Computed values

## rhombohedral ordered Mg₀.₇₅Cd₀.₂₅S in R3m, under -1.5% of biaxial strain in the (111) plane
DFT (PBEsol) results
calculated largest energy gap near the Fermi level: 2.616 eV
calculated occupied-unoccupied gap: 2.616 eV

## ThCr2Si2-type Co₂SrP₂ (101) in I4/mmm, 3.5 Å film
DFT (PBE) results
work function: 4.5 eV